At the DD-r²SCANH level, orthorhombic ordered MgSb0.5As1.5 (Cmc21) shows a calculated smallest direct gap of 1.346 eV. At the hybrid DFT (HSE06) level, CaSbO3 (R-3) (on the lattice of CaBiO3) shows a calculated smallest direct gap of 2.823 eV and a median energy of the optical transitions of 6.665 eV. According to rSCAN, cubic As4GeS8 (F-43m) has a calculated smallest direct gap of 1.635 eV. At the HSE06+D3 level, C2H12B2N2 (P21/c) (at 6 GPa) shows a calculated smallest direct gap of 7.982 eV.